Simulation summary

Ni<sub>3</sub>Zn<sub>2</sub>Ga(110) slab [P4/mmm], 7.9 Å film; DFT (LDA) (remark: doubtful: it includes the strain energy of another functional's geometry); surface formation energy 1.93 J m⁻²
ordered Hg<sub>0.4</sub>Zn<sub>0.6</sub>S(11-20) slab [R3m], 7.8 Å film; DFT-r2SCAN (remark: doubtful: it includes the strain energy of another functional's geometry); surface formation energy 0.31 J m⁻²